Calculated properties

Compound & Space group & System & Method & Remark & Result \\
\hline
dissociative electron ionisation of isolated Fe(C$_6$H$_6$)(C$_4$H$_6$) (products: Fe(C$_4$H$_6$), C$_6$H$_6$⁺, 2 e⁻) & - & ligand: butadiene & B2GP-PLYP-D3(BJ)//ωB97X-D3(BJ) & not checked against measurements; the double hybrid and the other functionals disagree & thermochemical onset at 0 K 12.52 eV \\
bare monoclinic ZrO2(-111) & - & C atom (bonded to 2 H and 2 C) of intact adsorbed EtCOOH, coverage 0.75 per nm² & r2SCAN on r2SCAN+rVV10 geometries & at best metastable, as a reacted form is lower; a bond of the surface opens & Q$_{Bader}$ of C (ground state) 0.03 e; QTAIM charge of C in the presence of the core hole, including the hole's charge -1.06 e; Bader electrons gained by the adsorbate upon core-hole creation (overestimates the charge transfer) 0.22 \\
reaction of the F⁻ anion with Sn(OH)F$_2$–OSn(OH)$_3$ (model compound for SnO$_2$) that cleaves the Sn–O linkage in water & - & 3 further explicit waters, etchant at 1 mol/L, a path on which the metal first binds the new group & ωB97M-V/SMD//B3LYP-D4 & this method missed its lab check; the vibrations don't confirm a saddle; includes the metal's uptake of water; the metal may hold too few waters; forms with a further bridge, which can be much lower, were left out & activation free energy ΔG‡ from the isolated reactants to TS1 at 25 °C (H transfer with formation of the Sn-F bond) -102.1 kJ/mol \\
Ga-Zn-O in the amorphous phase (Ga:Zn at. ratio 2:1) & - & O atom (bonded to 2 Ga and 1 Zn; 2.68 Å from the defect) at an O vacancy holding one H (charge -1; as H on metal; the missing O was bonded to 2 Ga and 1 Zn; nearest metals Ga at 1.6 Å, Zn at 1.8 Å, Ga at 3.1 Å, Zn at 3.4 Å and Ga at 3.5 Å) & LAK on r2SCAN geometries & such values missed their lab check; a learned potential made the glass; metals trap two of the electrons & ¹⁷O quadrupole coupling constant (C_Q) 3.58 MHz \\
Ga_Ti substitutional defect in amorphous TiN & - & mean over sites & PBEsol on r2SCAN geometries & not checked against measurements; a learned potential made the glass; sites were chosen for an easy hop of the host's atom & solute–vacancy binding energy for an adjacent Ti vacancy (positive = attraction) 0.19 eV; vacancy-mediated migration barrier into an adjacent Ti vacancy 0.34 eV; vacancy-hop activation energy relative to Ti self-diffusion (migration barrier difference minus binding energy) -1.24 eV \\
SiF4 adsorbed on GaN(0001), with NH2 on three in four of the top Ga atoms and NH3 on the rest & - & coverage 0.95 per nm², intact & ωB97M-V//r2SCAN+rVV10 & not checked against measurements; the slab has an unscreened polarization field & adsorption energy E$_{ads}$ (negative = exothermic) -0.33 eV \\
pristine Pt(111) & - & N atom (bonded to 2 C and Hf; one of 2 alike) of intact adsorbed Hf(NMe2)4, coverage 0.94 per nm² & r2SCAN ΔSCF on r2SCAN+rVV10 geometries & its lab check passed, but had no case like this & N 1s BE (vs. E$_F$, one-point calibration to experiment) 397.36 eV \\
oxygen vacancy (V_O) in the vicinity of the Si$_2$N$_2$O/Si(001) interface & - & 0.3 Å into the amorphous Si2N2O from interface 1, at a site bonded to 2 Si & DFT-HSE06 & one site in one model; the carrier is trapped on other atoms nearby; this method missed its lab check & isotropic 29Si hyperfine parameter at the most spin-polarized atom in charge state +1 -53.3 MHz \\
ordered Hf$_{0.5}$Zr$_{0.5}$O$_2$ & Pc, monoclinic & complex of H at an interstitial site and a Ta-for-Hf substitution, net spin 1 μB at charge -1 and 0 μB at charge -2, in a metastable form at charge -1 & HISS & a lower electronic state was found; such values missed their lab check & vertical photoionization energy for electron emission from charge state -2 2.30 eV \\
α-aluminium oxide & R$\bar{3}$c, rhombohedral & complex of interstitial O and a La-for-Al substitution, charge -1, spin 1/2, about C1 symmetry, nucleus: Al with 6 O at 1.82 to 2.18 Å, 1.85 Å from the atom with the most spin & DFT-HSE06 & this charge is never the stable one; the isotropic part lacks core polarization & ²⁷Al isotropic hyperfine coupling constant -12.0 MHz; ²⁷Al dipolar hyperfine coupling b (A$_∥$ = a$_{iso}$ + 2b) 0.82 MHz \\
freestanding rutile-type GeO$_2$ (P42/mnm) nanosheet with (110) faces and a thickness of 6 cation layers & - & 2×1 cell, bare, doped with 1 Si for Ge per 36 Å² cell, dopants in the second cation layer & r2SCAN on r2SCAN+rVV10 geometries & not checked against measurements & solution energy (taking up α-cristobalite and giving off rutile GeO2) 0.632 eV per Si; vacuum-level step change ΔΔE_vac (doped minus undoped, dopant side minus opposite side) 0.06 eV \\
alpha-quartz silicon(IV) oxide & P3$_2$21, trigonal & complex of the Si vacancy and a Sn-for-Si substitution, net spin 0 μB at charge -2 and 1 μB at charge -3 & DFT-r2SCAN & the same atoms are lower as another defect; a lower electronic state was found; it has rearranged away from the named sites; one charge is never the lowest (negative U); an unsure charge correction; one vibration describes it poorly; from an extrapolated curve; such barriers missed their lab check, and real ones can be far lower & Marcus activation energy for electron capture by the defect in charge state -2 0.62 eV \\
gallium monoarsenide & F$\bar{4}$3m, cubic & ordered alloy with manganese at a site fraction x = 1/8 on the gallium sublattice, neutral Ga7MnAs8 cell of symmetry F-43m, in shear on (111) along [11-2], other stresses relaxed & DFT-r2SCAN & not checked against measurements; earlier instabilities weren't tested & τ$_{ideal}$ (true shear stress, first peak) 5.44 GPa; γ$_{eng}$ at τ$_{peak}$ 33.3 %; change in ideal shear strength relative to the pure host -14.3 % \\
(110) surface of germanium with every outermost atom terminated by a single hydrogen atom & - & etch step (*Ge)(*GeH)GeI2 + HI(g) → (*Ge)GeI3 + *GeH2 (HI breaking the Ge-Ge chain bond; once the site has reacted with 1 HI), 1.36 nm² cell & r2SCAN+rVV10 & its k-points omit Γ, so the gap may be too wide & E$_{HOMO}$ − E$_{vac}$ of the slab before reaction -5.39 eV; pre-reaction lowest unoccupied energy level of the slab with respect to vacuum -4.30 eV \\
a-In–Ga–Zn–O with cation ratio In:Ga:Zn = 1:4:1 & - & O atom (bonded to 2 In and 1 Ga; 4.00 Å from the defect) at an O vacancy (charge 0; the missing O was bonded to 1 In and 2 Ga; nearest metals Ga at 1.3 Å, In at 1.9 Å, Ga at 2.0 Å, Zn at 3.3 Å and Ga at 3.4 Å) & HSE06 on r2SCAN geometries & such values missed their lab check; a learned potential made the glass & ¹⁷O quadrupole coupling constant (C_Q) 6.11 MHz \\
near-interface Mo vacancy in the amorphous SiO$_2$/monolayer MoS$_2$ stack & - & 3.1 Å into the monolayer MoS2 from interface 1, at a site bonded to 6 S & HSE06+D3(BJ) & one site in one model; includes a wider rearrangement of the stack; the carrier is trapped on other atoms nearby; a broken-symmetry spin state; this method missed its lab check & CTL (0/-1) referenced to the VBM of single-layer MoS$_2$ 1.05 eV; (0/-1) transition level below the conduction band minimum of monolayer MoS$_2$ 1.07 eV; 0/-1 CTL referenced to the VBM of amorphous SiO$_2$ 3.75 eV; E$_C$ − E$_t$ (0/-1, a-SiO$_2$) 3.72 eV; CTL (-1/-2) referenced to the VBM of single-layer MoS$_2$ 1.33 eV; (-1/-2) transition level below the conduction band minimum of monolayer MoS$_2$ 0.79 eV \\
SiO$_2$-covered 4H-SiC(11$\bar{2}$0) & - & C atom (bonded to 3 Si at 1.82 to 1.84 Å; 2.8 Å from the defect's centre; 1.0 Å into the 4H-SiC from the interface) at a C vacancy (charge +1; spin moment 1 μB; 2.2 Å into the 4H-SiC from the interface) in a stack & DFT-HSE06 & one small model of the interface; atoms move off their sites & ground-state IAO charge of C -0.86 e \\
gaseous Nb(O)HEt2 & - & name: diethylhydridooxoniobium & binary-encounter-Bethe (BEB) theory on Hartree-Fock orbitals with an ωB97M-V threshold & not checked against measurements & total EI cross section (70 eV) 17.0 Å²; total EI cross section (100 eV) 16.6 Å²; total EI cross section (200 eV) 13.3 Å²; total EI cross section (500 eV) 7.89 Å²; total EI cross section (1000 eV) 4.80 Å² \\
shorted capacitor of tetragonal (P4mm) BaTiO3 (001) between Ru(0001) electrodes & - & 11 cation planes thick, ending in TiO2, hcp Ru strained to fit the film, abrupt single-domain model, planes counted from the interface that the polarization points away from & r2SCAN+rVV10 & not checked against measurements & average cation charge from Bader analysis in cation layer 1 2.10 e; average cation charge from Bader analysis in cation layer 2 1.56 e; average cation charge from Bader analysis in cation layer 3 2.28 e; average cation charge from Bader analysis in cation layer 4 1.56 e; average cation charge from Bader analysis in cation layer 5 2.29 e; average cation charge from Bader analysis in cation layer 6 1.56 e \\
hydrogenated amorphous silicon carbide (a-SiC:H, 42 at.% H, Si$_{40}$C$_{44}$H$_{60}$ cell) & - & reaction Si-H + HBr → Si-Br + H2 of one molecule with one Si-H bond, at one 1.48 Å bond picked as typical, with the attacked Si bonded to 1 H and 3 C, and the leaving H to 1 Si, at the transition state & r2SCAN+rVV10 & the glass is a bond-switching model & magnitude of the imaginary frequency with all other glass atoms fixed 251 1/cm; Si···H separation of the attacked centre and the leaving atom 1.76 Å; Si–Br distance (attacked atom to the molecule's Br) 3.08 Å; distance between the Br of the molecule and the transferred H 1.98 Å; interatomic distance from the departing H to the transferring H 0.81 Å \\
SiHI$_2$/TaSi$_2$(10$\bar{1}$2) (Si termination, N(CH$_3$)$_2$ precoverage 3.9 nm⁻²) & - & 1.53 nm² cell & rev-vdW-DF2 & this method missed its lab check on clean surfaces; the layer rearranges into a higher form than its reference, and a lower one may exist & formation energy relative to HI(g), SiH$_4$(g) and H$_2$(g) -1.49 eV \\
bixbyite In2O3 & Ia-3 & interstitial N, net spin 0 μB at charge +3 and 1 μB at charge +2 & DFT-r2SCAN & a lower electronic state was found; one vibration describes it poorly; such values missed their lab check & Huang–Rhys factor S for relaxation in charge state +3 from the geometry of charge state +2 29; accepting-mode phonon energy ħΩ for charge state +3, along the +3/+2 configuration coordinate 34 meV; accepting-mode phonon energy ħΩ for charge state +2, along the +3/+2 configuration coordinate 43 meV \\
clean NiSi(010) surface (indexed in Pnma with b as the shortest axis) & - & surface Ni atom (bonded to 5 Si, and to Ta of the adsorbate; 0.2 Å below the adsorbate-free surface's top heavy atom) beside intact adsorbed TaF5, coverage 0.89 per nm² & r2SCAN on r2SCAN+rVV10 geometries & the thin slab distorts; the surface is metastable, as it has a lower form; partly dissociated, with a bond stretched by over 18%; at best metastable, as a reacted form is lower & Q$_{Bader}$ of Ni (ground state) -0.73 e; QTAIM charge of Ni in the presence of the core hole, including the hole's charge -0.34 e \\
cubic yttrium(III) oxide & Ia$\bar{3}$, cubic & complex of interstitial O and a Ge-for-Y substitution, charge +2, spin 1/2, on the Y site with 6 O at a mean 2.28 Å, about C1 symmetry, nucleus: Y with 6 O at 2.21 to 2.41 Å, 2.33 Å from the atom with the most spin & DFT-HSE06 & the isotropic part lacks core polarization & ⁸⁹Y hyperfine A-tensor eigenvalue of smallest magnitude 5.05 MHz; ⁸⁹Y hyperfine A-tensor eigenvalue of second-largest magnitude 5.32 MHz; largest-magnitude principal value of the ⁸⁹Y hyperfine tensor 5.71 MHz \\